* Pt2Si in #139, substitutional Re on the Pt site, 1/16 substitution: r2SCAN a 4.024 Å, lattice constant c 5.691 Å, average distance from the impurity site to the 10 nearest atoms 2.688 Å, volume change per atom -0.547 %
* 6H-ZnS in P63mc, Mo substituting for Zn (site 1 of 3), 1 in 18: r2SCAN a 3.811 Å, lattice constant c 18.73 Å, average distance from the impurity site to the 4 nearest atoms 2.355 Å, volume change per atom 0.486 %
* PtAgBi2O6 in #146: PBEsol a 5.759 Å, lattice constant c 15.07 Å
* GaVO4 in #63: HSE06 a 5.558 Å, lattice parameter b 8.233 Å, lattice constant c 6.043 Å, crystal density 4.436 g/cm3, mean NN distance 1.737 Å, smallest interatomic separation 1.634 Å
* LuAgSn in #189, substitutional Au on the Ag site, 11.1% Au-doped: r2SCAN a 7.281 Å, lattice constant c 4.405 Å, average distance from the impurity site to the 12 nearest atoms 3.165 Å, volume change per atom -0.126 %
* Ni3Ti-type TiPd3, substitutional Na on the Ti site (site 2 of 2), 1/12 substitution: r2SCAN a 5.525 Å, lattice constant c 8.971 Å, average distance from the impurity site to the 12 nearest atoms 2.820 Å, volume change per atom 0.445 %
* Cd6HgSe7 in #160, substitutional Zn on the Cd site (site 4 of 6), 1/18 substitution: HSE06 a 4.334 Å, lattice constant c 74.26 Å, average distance from the impurity site to the 4 nearest atoms 2.505 Å, volume change per atom -1.047 %
* IrSn2 in #225, substitutional Cr on the Sn site, 1/16 substitution: r2SCAN a 6.337 Å, average distance from the impurity site to the 4 nearest atoms 2.714 Å, volume change per atom -1.165 %
* ordered Ba0.25Sr0.5Ca0.25Se in #10, substitutional Sb on the Se site (next to 2 Ba, 1 Ca and 3 Sr), 1/16 substitution: HSE06 a 7.760 Å, lattice parameter b 4.450 Å, lattice constant c 7.765 Å, average distance from the impurity site to the 6 nearest atoms 3.274 Å, volume change per atom 1.593 %
* Ni3Au3Te8 in #166, substitutional Fe on the Au site (4-fold site), 1/6 substitution: r2SCAN (remark: doubtful) a 7.812 Å, lattice constant c 19.80 Å, average distance from the impurity site to the 4 nearest atoms 2.554 Å, volume change per atom -0.659 %
* SnSb2Te4 in #166, substitutional Hg on the Sb site, 1/8 substitution: r²SCAN+rVV10 a 4.321 Å, lattice constant c 41.72 Å, average distance from the impurity site to the 6 nearest atoms 3.223 Å, volume change per atom -1.416 %
* Mg2HfPd9 in #123: r2SCAN a 3.954 Å, lattice constant c 11.84 Å
* ordered AuBr0.5I0.5, substitutional S on the I site in a sheet, 1/9 substitution: r2SCAN a 5.989 Å, lattice parameter b 6.127 Å, thickness d from the bottommost to the topmost atom 4.367 Å, average distance from the impurity site to the 2 nearest atoms 2.248 Å, per-atom area change ΔA/A0 0.072 %
* Zr3Se2 in #69: r2SCAN a 5.130 Å, lattice parameter b 5.133 Å, lattice constant c 17.00 Å, crystal density 6.405 g/cm3, mean NN distance 2.763 Å, mean Se–neighbor distance (5 nearest neighbors) 2.764 Å
* Y2Ir3Si5 in #15, substitutional Ga on the Si site (site 3 of 3), 1/20 substitution: r2SCAN a 12.85 Å, lattice parameter b 9.954 Å, lattice constant c 5.812 Å, average distance from the impurity site to the 5 nearest atoms 2.534 Å, volume change per atom 0.419 %
* Ca2FePbO6 in P21/c: HSE06 (remark: not the ground state) a 5.427 Å, lattice parameter b 5.794 Å, lattice constant c 9.399 Å